[r²SCAN] Pd6MnNb (P4/mmm): elastic shear modulus = 72 GPa, Young's modulus E = 190 GPa
[r²SCAN] V4Mg2O9 (C2/c): elastic shear modulus = 92 GPa, Young's modulus E = 238 GPa
[r²SCAN+rVV10] Pb2ZnHgSb4 (I-4): elastic shear modulus = 17 GPa, Young's modulus E = 46 GPa
[r²SCAN] Ti8ON3 (C2/m): elastic shear modulus = 83 GPa, Young's modulus E = 218 GPa
[r²SCAN+U] orthorhombic CuLa2O4: elastic shear modulus = 65 GPa, Young's modulus E = 169 GPa [experimental value: shear modulus = 62.92 GPa (ceramic, corrected to zero porosity), Young's modulus = 161.1 GPa (ceramic, corrected to zero porosity)]
[r²SCAN] YPd2Si2 (I4/mmm): elastic shear modulus = 60 GPa, Young's modulus E = 157 GPa
[r²SCAN] AlCo2B2 (Cmmm): elastic shear modulus = 118 GPa, Young's modulus E = 303 GPa
[r²SCAN] Ni4Ga3Si (R3): elastic shear modulus = 81 GPa, Young's modulus E = 210 GPa